Calculated properties

According to r2SCAN+rVV10, the reaction N2H4 → NHNH2* + H* (dissociative adsorption) on bare Si(100), with buckled dimers (p(2×2)) (1.18 nm² cell) has a TS bond length of the new H-Si bond of 1.75 Å, a TS bond length of the new N-Si bond of 1.83 Å, a saddle-point distance R(H···N) of the bond broken in the reaction of 1.50 Å and a saddle-point imaginary-mode frequency (lower bound) of 1180 cm-1.